ωB97M-V/SMD//B3LYP-D4 with 12 explicit outer waters gives solution-phase [Ir(NH3)2(H2O)4]⁴⁺ in H2O (octahedrally coordinated, doublet spin state) (remark: a species often fell apart among outer waters) a total IAO charge on the outer water molecules of 1.10 e.
r2SCAN + harmonic transition-state theory gives a Si dangling bond (backed by three Si, a centre of the Pb family) near the interface of SiO2 on biaxially strained Si0.75Ge0.25(110) (in-plane lattice constant of Si) (0.7 Å into the Si0.75Ge0.25 from interface 2, total charge 0, reaction: Si-H + HF → Si-F + H2) (remark: one path at one site in one model; an end point may not be fully relaxed; the products have a lower arrangement; only H's modes are counted; no tunnelling; not checked against measurements) a k_H/k_D for the reverse reaction at 125 °C of 2.3 and a k_H/k_D for the reverse reaction at 400 °C of 2.0.
HSE06 predicts that the Ca–Ca complex (Ca_Al–Ca_Al) in 2H-aluminum nitride (charge 0, spin 1, about C1 symmetry, nucleus: N with 3 Al at 1.90 to 1.95 Å and 1 Ca at 2.19 Å, 3.4 Å from the atom with the most spin) has an isotropic part of the nitrogen-14 hyperfine tensor of 12.1 MHz, a nitrogen-14 anisotropic hyperfine parameter (A∥ − a)/2 of 17.7 MHz, a ¹⁴N quadrupole coupling constant e²qQ/h of 4.92 MHz, an asymmetry of the EFG tensor of 0.03, an integrated spin magnetization in the atom's Voronoi volume of 0.739 electrons and a N_s↑ − N_s↓ in the atom's PAW sphere of 0.018 electrons.
r2SCAN predicts that the Ia-3 phase of In2O3 with antimony incorporated at 1.56% of its indium sites (4.8×10²⁰ dopants per cm³) (neutral dopants in a periodic cell, adjacent to 6 O, pure-host r2SCAN lattice) (remark: not checked against measurements) has a direction-averaged linear strain of the lattice at zero stress of 0.122 %, a solute lattice expansion coefficient (linear strain per solute number density) of 2.55 Å^3 and a calculated bandgap variation arising from impurity-induced lattice strain alone of -0.021 eV.
r2SCAN predicts that an O atom (bonded to 4 In; 3.41 Å from the defect) (the higher in coupling of 2 such) at an O vacancy (charge +2; the missing O was bonded to 2 In and 1 Zn; nearest metals Zn at 2.2 Å, In at 2.3 Å, In at 2.9 Å, Ga at 3.0 Å and In at 3.6 Å) in amorphous In-Ga-Zn oxide (In:Ga:Zn = 10:1:1) (remark: such values missed their lab check; a learned potential made the glass) has a ¹⁷O NMR quadrupolar coupling parameter C_Q of 2.99 MHz and an asymmetry η_Q of the quadrupole coupling tensor of 0.60.
r2SCAN+rVV10 gives a reorganized amorphous Si3N4 surface with NH2 and NH terminations after HCl adsorption to a coverage of 3.4 nm⁻² (1.16 nm² slab cell) (remark: a rebuilt layer, which a real surface needn't reach; one patch of a glass that a learned potential made; the starting surface has a lower form) an E_vac(modified) − E_vac(unmodified), each relative to the potential deep in the slab of 1.37 eV.
r2SCAN-D4//ωB97X-D3(BJ) gives the gas-phase dissociation NbF4(NHtBu) → NbF3(NHtBu) + F (remark: not checked against measurements) a bond dissociation energy (BDE) at 0 K of 5.44 eV.
binary-encounter-Bethe (BEB) theory on G0W0 levels//ωB97X-D3(BJ) predicts that gaseous ZrF(OH) (name: fluoro(hydroxo)zirconium) (remark: not checked against measurements; a ground state's spin is unsure) has an electron-impact total ionization cross section (TICS) at 8 eV of 0.368 Å², an electron-impact total ionization cross section (TICS) at 10 eV of 1.08 Å², an electron-impact total ionization cross section (TICS) at 12 eV of 1.67 Å², an electron-impact total ionization cross section (TICS) at 15 eV of 2.70 Å², an electron-impact total ionization cross section (TICS) at 20 eV of 4.43 Å² and an electron-impact total ionization cross section (TICS) at 30 eV of 6.56 Å².
r2SCAN on r2SCAN+rVV10 geometries predicts that a surface Si atom (bonded to H and 2 Si, and to O of the adsorbate; 1.3 Å above the adsorbate-free surface's top heavy atom) beside reacted H2O2 (split into 2 × OH (on Si)) on Si(110), with one H on each top Si atom (coverage 0.80 per nm²) (remark: other products may be lower) has a Bader charge on Si in the ground state of 1.51 e and a q_Bader(Si) with the core hole (hole charge included) of 0.51 e.
r2SCAN gives the recoil ejection of SiH2 from the surface of dimerized Si0.5Ge0.5(100) (2×1) precovered with one H per dimer atom and loaded with an additional 2.4 HF per nm² (COM kick to SiH2 along the outward normal, 2 Si-Ge bonds to slab, group's Si at depth 2.95 Å from topmost atom, A_cell = 1.22 nm², T = 0 K) a mean length of its Si-Ge bonds to the surface before the kick of 2.38 Å, a mean Si-H bond length within the group before the kick of 1.48 Å and a group Bader charge q_Bader before recoil of 0.27 e.
r2SCAN gives a Be atom occupying a Pb lattice site (Be_Pb) in tetragonal PTO a Bader charge of the Be atom in charge state 0 of 1.76 e.
HSE06 gives a regular O site near the amorphous SiO2/β-Ga2O3(-201) interface (1.0 Å into the β-Ga2O3 from interface 1, total charge +1, reaction: O-H → H on another O, sought towards the channel's middle) (remark: one path at one site in one model; not checked against measurements) an energy barrier from the initial state to the transition state of 1.89 eV, a reverse activation energy of 1.85 eV and a reaction energy of 0.04 eV.
r2SCAN+rVV10 predicts that the reaction Sn* + 4 F* + 2 PEt3(g) → Sn vacancy + SnF4(PEt3)2(g) at a top Sn atom (originally bonded to 6 F) on (001) SnF4 (1.65 nm² slab cell) (remark: not checked against measurements) has a total reaction energy per atom removed of 1.50 eV.
HISS predicts that Fe on Zr's site in monoclinic ZrO2 [P21/c] (net spin 4 μB at charge 0 and 5 μB at charge -1) (remark: the spin is unsure; such barriers missed their lab check, and real ones can be far lower) has a classical barrier to electron trapping by the defect in charge state 0, from configuration-coordinate curves of 2.09 eV.
HSE06 on r2SCAN geometries predicts that a Zn atom (bonded to 4 O; 3.61 Å from the defect) at interstitial H (charge -1; as H on metal; nearest metals Zn at 1.6 Å, In at 2.2 Å, Zn at 2.6 Å, Ga at 2.7 Å and Ga at 3.1 Å) in amorphous In-Ga-Zn oxide (In:Ga:Zn = 1:3:6) (remark: such values missed their lab check; a learned potential made the glass; usually not the lowest form at this charge; includes a lasting rearrangement of the glass) has a C_Q(⁶⁷Zn) of 21.6 MHz.
r2SCAN predicts that an As dangling bond (backed by one Al, one Ga and one In) with S in place of the As near the interface of Al2O3 on As-terminated In0.5Ga0.5As(001) (1.1 Å inside the In0.5Ga0.5As from interface 1, where its top As-terminated (001) surface meets Al2O3) (remark: one site in one model; shallow levels aren't counted) has a lowest-energy charge state over the entire In0.5Ga0.5As bandgap of 0.00 e.
rev-vdW-DF2 gives Ir(C2H4)2Cp adsorbed on Ir(111) precovered with 5.6 CO per nm² (slab cell with a surface area of 1.61 nm²) a d(C_ads–Ir_surf), shortest of 2.27 Å, a maximum Ir-C bond length within the adsorbate of 2.43 Å and a longest C-C bond length in the adsorbate of 1.48 Å.
LAK on r2SCAN geometries gives F-43m InSb containing 4.5×10²⁰ cm⁻³ of Zn_In defects (3.12% of In sites) (ordered neutral dopants, r2SCAN+rVV10 lattice parameters of the pristine host, spin-orbit coupling neglected) (remark: not checked against measurements) a host-core-aligned shift of the valence band maximum (VBM) with doping of 0.049 eV, a remaining spectral weight at the top of the valence band of 99 %, an atom-projected weight of Zn at the valence band edge E_V of 0.9 %, a dopant-induced CB edge shift (host-core reference) of 0.042 eV, a CBM spectral weight of 100 % and a zinc character of the conduction band edge of 1.1 %.
RPBE//rev-vdW-DF2 gives the reaction Ni(acac)2* → Ni(CH3C(O)CHC(CH2)O)(acac)* + H* on Ni/Si-terminated NiSi(111) precovered with 3.9 I per nm² (1.54 nm² cell, acac: acetylacetonate) a transition-state energy relative to the gas-phase reactant of 3.21 eV.
r2SCAN+rVV10 predicts that threefold-coordinated Si atom bonded to two Si and one O, close to the SiO2/Si(001) interface (1.2 Å into the Si from interface 1, total charge 0, reaction: Si-H + HCl → Si-Cl + H2) (remark: one path at one site in one model; the reactants have a lower arrangement; not checked against measurements) has an energy barrier from the initial state to the transition state of 0.87 eV and a reaction energy of -1.38 eV.
TASK gives an O vacancy with added H near the interface of monoclinic HfO2(001) on amorphous SiO2 (0.2 Å into the monoclinic HfO2 from interface 1) (remark: one site in one model; shallow levels aren't counted; the passivant doesn't stay bonded at the defect; the defect moves or rebonds away from this site; includes a wider rearrangement of the stack; its depth differs with its charge) a thermodynamically stable charge state at E_F = E_VBM of monoclinic HfO2 of 3 e and a stable charge state at E_F = E_CBM of monoclinic HfO2 of -1 e.
RPBE on rescaled r2SCAN geometries predicts that a free-standing (110) slab, 0.62 nm thick, of CoSi (cobalt monosilicide) [P213] (12 layers, Si on both surfaces, cut plane 0.58 Å above the next Co/Si layer, 3.7 N per nm² as an ordered adlayer on the top surface) (remark: functionals differ widely on its moments) has a Fermi-level DOS normalized per conductor atom of 0.553 states/(eV atom).
PBEsol gives the band of the antisymmetric Si-O stretch of O bonded to two Si (one mode per cell) at the reacting site before the step Si-O-H* + HfCl4 → Si-O-HfCl3* + HCl (earlier: SiCl4 binds at O-H and loses Cl as HCl, then H2O replaces the grafted group's Cl with OH, releasing HCl (three times)) on α-cristobalite SiO2(101) with 4.9 single silanols per nm² (1.6 nm² cell) (remark: not checked against measurements) an IR band intensity per simulation cell (electric field along the surface normal) of 340 km/mol.
HSE06 (partly with r2SCAN force constants) + T-matrix gives a H interstitial defect (H_i) in periclase (magnesia) (in the q = +1 charge state) (remark: not checked against measurements; the defect's scattering is probably a little low; a charged defect's resonance can depend on the cell's size) a frequency of the lowest phonon-scattering resonance, sharp or broad, determined from scattering phase shifts of 7.8 THz.